When AgCd2GaSe2S2 in Cm (temperature: 300, mass of: Ag, mass: 63.5) is calculated with Boltzmann equation in r²SCAN+rVV10, with Ag's mass set to 63.5, the share of the lattice thermal conductivity that is tunnelling between modes at 300 K by the Boltzmann equation in r2SCAN, with one element's mass changed is 9.88 %, the share of the heat-carrying phonons' scattering that is by four-phonon collisions at 300 K by the Boltzmann equation in r2SCAN, with one element's mass changed is 30.2 %, the free path beyond which half of the heat is carried at 300 K by the Boltzmann equation in r2SCAN, with one element's mass changed is 14.3 nm, the lattice thermal conductivity along a at 300 K by the Boltzmann equation in r2SCAN, with one element's mass changed is 0.89 W/(m K), the lattice thermal conductivity along b at 300 K by the Boltzmann equation in r2SCAN, with one element's mass changed is 1.38 W/(m K) and the lattice thermal conductivity along c at 300 K by the Boltzmann equation in r2SCAN, with one element's mass changed is 1.11 W/(m K).
When Sr2AsCl in No. 166 (temperature: 300, mass of: Sr, mass: 40.1) is calculated with Boltzmann equation in r²SCAN+rVV10, with Sr's mass set to 40.1, the share of the lattice thermal conductivity that is tunnelling between modes at 300 K by the Boltzmann equation in r2SCAN, with one element's mass changed is 5.83 %, the share of the heat-carrying phonons' scattering that is by four-phonon collisions at 300 K by the Boltzmann equation in r2SCAN, with one element's mass changed is 19.8 %, the free path beyond which half of the heat is carried at 300 K by the Boltzmann equation in r2SCAN, with one element's mass changed is 9.0 nm, the lattice thermal conductivity along a at 300 K by the Boltzmann equation in r2SCAN, with one element's mass changed is 2.18 W/(m K), the lattice thermal conductivity along b at 300 K by the Boltzmann equation in r2SCAN, with one element's mass changed is 2.18 W/(m K) and the lattice thermal conductivity along c at 300 K by the Boltzmann equation in r2SCAN, with one element's mass changed is 1.43 W/(m K).
When Sc6TeO12 in No. 148 (temperature: 300, mass of: Te, mass: 183.8) is calculated with Boltzmann equation in r²SCAN, with Te's mass set to 183.8, the share of the lattice thermal conductivity that is tunnelling between modes at 300 K by the Boltzmann equation in r2SCAN, with one element's mass changed is 9.00 %, the share of the heat-carrying phonons' scattering that is by four-phonon collisions at 300 K by the Boltzmann equation in r2SCAN, with one element's mass changed is 12.0 %, the free path beyond which half of the heat is carried at 300 K by the Boltzmann equation in r2SCAN, with one element's mass changed is 61.4 nm, the lattice thermal conductivity along a at 300 K by the Boltzmann equation in r2SCAN, with one element's mass changed is 6.97 W/(m K), the lattice thermal conductivity along b at 300 K by the Boltzmann equation in r2SCAN, with one element's mass changed is 6.97 W/(m K) and the lattice thermal conductivity along c at 300 K by the Boltzmann equation in r2SCAN, with one element's mass changed is 8.80 W/(m K).
We ran Boltzmann equation in r²SCAN+rVV10, with S's mass set to 79 on Hg2CdTe2S in No. 36 (temperature: 300, mass of: S, mass: 79.0) and found that its share of the lattice thermal conductivity that is tunnelling between modes at 300 K by the Boltzmann equation in r2SCAN, with one element's mass changed is 21.00 %, its share of the heat-carrying phonons' scattering that is by four-phonon collisions at 300 K by the Boltzmann equation in r2SCAN, with one element's mass changed is 41.0 %, its free path beyond which half of the heat is carried at 300 K by the Boltzmann equation in r2SCAN, with one element's mass changed is 6.5 nm, its lattice thermal conductivity along a at 300 K by the Boltzmann equation in r2SCAN, with one element's mass changed is 0.41 W/(m K), its lattice thermal conductivity along b at 300 K by the Boltzmann equation in r2SCAN, with one element's mass changed is 0.43 W/(m K) and its lattice thermal conductivity along c at 300 K by the Boltzmann equation in r2SCAN, with one element's mass changed is 0.53 W/(m K).
When zinc selenite in No. 62 (temperature: 300, mass of: Zn, mass: 24.3) is calculated with Boltzmann equation in r²SCAN, with Zn's mass set to 24.3, the share of the lattice thermal conductivity that is tunnelling between modes at 300 K by the Boltzmann equation in r2SCAN, with one element's mass changed is 23.80 %, the share of the heat-carrying phonons' scattering that is by four-phonon collisions at 300 K by the Boltzmann equation in r2SCAN, with one element's mass changed is 10.9 %, the free path beyond which half of the heat is carried at 300 K by the Boltzmann equation in r2SCAN, with one element's mass changed is 6.8 nm, the lattice thermal conductivity along a at 300 K by the Boltzmann equation in r2SCAN, with one element's mass changed is 2.34 W/(m K), the lattice thermal conductivity along b at 300 K by the Boltzmann equation in r2SCAN, with one element's mass changed is 2.43 W/(m K) and the lattice thermal conductivity along c at 300 K by the Boltzmann equation in r2SCAN, with one element's mass changed is 1.96 W/(m K).
When BaSn3O4 in No. 190 (temperature: 300, mass of: Ba, mass: 226.0) is calculated with Boltzmann equation in r²SCAN, with Ba's mass set to 226, the share of the lattice thermal conductivity that is tunnelling between modes at 300 K by the Boltzmann equation in r2SCAN, with one element's mass changed is 5.31 %, the share of the heat-carrying phonons' scattering that is by four-phonon collisions at 300 K by the Boltzmann equation in r2SCAN, with one element's mass changed is 8.4 %, the free path beyond which half of the heat is carried at 300 K by the Boltzmann equation in r2SCAN, with one element's mass changed is 46.4 nm, the lattice thermal conductivity along a at 300 K by the Boltzmann equation in r2SCAN, with one element's mass changed is 1.73 W/(m K), the lattice thermal conductivity along b at 300 K by the Boltzmann equation in r2SCAN, with one element's mass changed is 1.73 W/(m K) and the lattice thermal conductivity along c at 300 K by the Boltzmann equation in r2SCAN, with one element's mass changed is 6.27 W/(m K).
When ScV3O9 in P21/m (temperature: 300, mass of: Sc, mass: 138.9) is calculated with Boltzmann equation in r²SCAN, with Sc's mass set to 138.9, the share of the lattice thermal conductivity that is tunnelling between modes at 300 K by the Boltzmann equation in r2SCAN, with one element's mass changed is 13.49 %, the share of the heat-carrying phonons' scattering that is by four-phonon collisions at 300 K by the Boltzmann equation in r2SCAN, with one element's mass changed is 7.5 %, the free path beyond which half of the heat is carried at 300 K by the Boltzmann equation in r2SCAN, with one element's mass changed is 35.6 nm, the lattice thermal conductivity along a at 300 K by the Boltzmann equation in r2SCAN, with one element's mass changed is 3.04 W/(m K), the lattice thermal conductivity along b at 300 K by the Boltzmann equation in r2SCAN, with one element's mass changed is 3.98 W/(m K) and the lattice thermal conductivity along c at 300 K by the Boltzmann equation in r2SCAN, with one element's mass changed is 3.07 W/(m K).
We ran Boltzmann equation in r²SCAN, with Li's mass set to 107.9 on Li2ZnSnTe4 in No. 121 (temperature: 300, mass of: Li, mass: 107.9) and found that its share of the lattice thermal conductivity that is tunnelling between modes at 300 K by the Boltzmann equation in r2SCAN, with one element's mass changed is 3.00 %, its share of the heat-carrying phonons' scattering that is by four-phonon collisions at 300 K by the Boltzmann equation in r2SCAN, with one element's mass changed is 16.0 %, its free path beyond which half of the heat is carried at 300 K by the Boltzmann equation in r2SCAN, with one element's mass changed is 55.6 nm, its lattice thermal conductivity along a at 300 K by the Boltzmann equation in r2SCAN, with one element's mass changed is 3.41 W/(m K), its lattice thermal conductivity along b at 300 K by the Boltzmann equation in r2SCAN, with one element's mass changed is 3.41 W/(m K) and its lattice thermal conductivity along c at 300 K by the Boltzmann equation in r2SCAN, with one element's mass changed is 1.88 W/(m K).